γ-titanium monohydride (P4₂/mmc)
functional: r2SCAN
remark: without LO-TO splitting
highest phonon wavenumber at q = 0 (without LO–TO splitting): 1447 1/cm

NbRhP (Pnma)
functional: r2SCAN
remark: has imaginary modes; without LO-TO splitting
highest phonon wavenumber at q = 0 (without LO–TO splitting): 394 1/cm

ordered Cd₀.₅Zn₀.₅Se (P4̄m2)
functional: r2SCAN+rVV10
remark: without LO-TO splitting
highest phonon wavenumber at q = 0 (without LO–TO splitting): 203 1/cm

trirutile Al₂O₆Te
functional: r2SCAN
remark: without LO-TO splitting
highest phonon wavenumber at q = 0 (without LO–TO splitting): 829 1/cm

Cs₂LiMnO₄ (Cmc2₁)
functional: r2SCAN+U
remark: without LO-TO splitting
highest phonon wavenumber at q = 0 (without LO–TO splitting): 842 1/cm

Ca2ScAlSe5 (Cmc21)
functional: r2SCAN
remark: without LO-TO splitting
highest phonon wavenumber at q = 0 (without LO–TO splitting): 439 1/cm

TiVF6 (Fm-3m)
functional: r2SCAN+U
remark: has imaginary modes; without LO-TO splitting
highest phonon wavenumber at q = 0 (without LO–TO splitting): 556 1/cm

Li8IrO6 (R-3)
functional: PBEsol+U
remark: without LO-TO splitting
highest phonon wavenumber at q = 0 (without LO–TO splitting): 659 1/cm

AgO₈ScW₂ (C2/c)
functional: r2SCAN
remark: without LO-TO splitting
highest phonon wavenumber at q = 0 (without LO–TO splitting): 908 1/cm

As₂GeTe₄ (R3̄m)
functional: r2SCAN+rVV10
remark: has imaginary modes; without LO-TO splitting
highest phonon wavenumber at q = 0 (without LO–TO splitting): 196 1/cm

F₈SiZn₂ (C2/m)
functional: r2SCAN
remark: without LO-TO splitting
highest phonon wavenumber at q = 0 (without LO–TO splitting): 718 1/cm

Ag₅Ba₂S₆Y (C2/m)
functional: r2SCAN
remark: without LO-TO splitting
highest phonon wavenumber at q = 0 (without LO–TO splitting): 325 1/cm

CaMoO3 (P21/c)
functional: r2SCAN+U
remark: without LO-TO splitting
highest phonon wavenumber at q = 0 (without LO–TO splitting): 744 1/cm

thallium gallium selenide (I4/mcm)
functional: r2SCAN+rVV10
remark: without LO-TO splitting
highest phonon wavenumber at q = 0 (without LO–TO splitting): 276 1/cm

K2LiRhCl6 (P-3m1)
functional: r2SCAN+rVV10
remark: has imaginary modes; without LO-TO splitting
highest phonon wavenumber at q = 0 (without LO–TO splitting): 369 1/cm

AsLi₂NaO₄ (Pmn2₁)
functional: r2SCAN
remark: without LO-TO splitting
highest phonon wavenumber at q = 0 (without LO–TO splitting): 855 1/cm

Cs₃MnO₃ (P1̄)
functional: PBEsol+U
remark: without LO-TO splitting
highest phonon wavenumber at q = 0 (without LO–TO splitting): 585 1/cm

CuRuTeO6 (C2/c)
functional: PBEsol+U
remark: without LO-TO splitting
highest phonon wavenumber at q = 0 (without LO–TO splitting): 675 1/cm

K₃S₄Ta (Pnma)
functional: r2SCAN+rVV10
remark: without LO-TO splitting
highest phonon wavenumber at q = 0 (without LO–TO splitting): 450 1/cm

sodium biselenate (P2₁/c)
functional: r2SCAN
remark: without LO-TO splitting
highest phonon wavenumber at q = 0 (without LO–TO splitting): 3145 1/cm

antiperovskite AlCCe₃
functional: r2SCAN
remark: without LO-TO splitting
highest phonon wavenumber at q = 0 (without LO–TO splitting): 289 1/cm

Sr3Te4O11 (P-1)
functional: r2SCAN
remark: without LO-TO splitting
highest phonon wavenumber at q = 0 (without LO–TO splitting): 786 1/cm

MoSbOF9 (P21/c)
functional: r2SCAN+rVV10
remark: without LO-TO splitting
highest phonon wavenumber at q = 0 (without LO–TO splitting): 1091 1/cm

B₂O₁₆PtS₄ (P1̄)
functional: r2SCAN+rVV10
remark: without LO-TO splitting
highest phonon wavenumber at q = 0 (without LO–TO splitting): 1407 1/cm

strontium trisulfide (Aea2)
functional: r2SCAN+rVV10
remark: without LO-TO splitting
highest phonon wavenumber at q = 0 (without LO–TO splitting): 480 1/cm

Mg₂N₂Zn (I4/mmm)
functional: r2SCAN
remark: without LO-TO splitting
highest phonon wavenumber at q = 0 (without LO–TO splitting): 738 1/cm

Cl₈KRb₃Tl₄ (R3̄m)
functional: r2SCAN+rVV10
remark: without LO-TO splitting
highest phonon wavenumber at q = 0 (without LO–TO splitting): 157 1/cm

BiSiF7 (P21)
functional: r2SCAN
remark: without LO-TO splitting
highest phonon wavenumber at q = 0 (without LO–TO splitting): 714 1/cm

ScRu2 (P63/mmc)
functional: r2SCAN
remark: without LO-TO splitting
highest phonon wavenumber at q = 0 (without LO–TO splitting): 303 1/cm

AgF₆NiRh (P4₂nm)
functional: r2SCAN+U
remark: has imaginary modes; without LO-TO splitting
highest phonon wavenumber at q = 0 (without LO–TO splitting): 529 1/cm

C₃H₃LiMnO₆ (P2₁3)
functional: r2SCAN+U+rVV10
remark: without LO-TO splitting
highest phonon wavenumber at q = 0 (without LO–TO splitting): 2924 1/cm

F₆MgO₂V₂ (P1)
functional: r2SCAN+U
remark: without LO-TO splitting
highest phonon wavenumber at q = 0 (without LO–TO splitting): 935 1/cm